r²SCAN+rVV10 predicts that ordered InAs0.75P0.25 (Pmm2, no. 25) has a cell volume per atom of 27.4 Å^3/atom.
r²SCAN with HSE06 band edges predicts that Mo vacancy in LiInMo3O8 (P3m1) has an E_ZPL (hole capture, initial charge -1) of 1.58 eV, a lattice relaxation energy for hole capture by the -1 charge state of 0.56 eV, a ⟨ħω⟩ (h⁺ capture, initial q = -1) of 52 meV, a lower limit on the Huang–Rhys factor for hole capture by a center of charge -1 of 10.7, a classical barrier for nonradiative hole capture in charge state -1 of 0.47 eV and a peak emission energy Eem for hole capture at charge -1 (if radiative) of 1.02 eV.